Simulation summary

Formula & Space group & Functional & K 3p electron count per atom (filled states) & Centre of gravity of the occupied K 3p states with respect to the top of the valence band [eV] & O 2p electron count per atom (filled states) & Centre of gravity of the occupied O 2p states with respect to the top of the valence band [eV] & I 5p electron count per atom (filled states) & Centre of gravity of the occupied I 5p states with respect to the top of the valence band [eV] \\
\hline
K₈O₃I₂ & C2/m, no. 12 & r2SCAN+rVV10 & 6.0 & -13.54 & 5.4 & -0.24 & 5.7 & -3.23 \\